crystal	system	method	remark	¹⁷O isotropic hyperfine coupling constant [MHz]	principal ¹⁷O HFCC (smallest in magnitude) [MHz]	¹⁷O hyperfine principal value (intermediate in magnitude) [MHz]	¹⁷O hyperfine principal value (largest in magnitude) [MHz]
amorphous InGaZnO4	O atom (neighbours Ga at 1.98 Å (which has 5 O), Zn at 2.01 Å (3 O), In at 2.23 Å (6 O), In at 2.23 Å (6 O); 3.23 Å from the defect) at an O vacancy (charge +1; the missing O was bonded to 1 Ga and 3 Zn; nearest metals Zn at 1.8 Å, Zn at 1.9 Å, Zn at 2.6 Å, Ga at 3.0 Å and In at 3.4 Å)	r2SCAN	not checked against measurements; a learned potential made the glass; this form is never the stable one in HSE06	-19.9	-12.9	-13.2	-33.5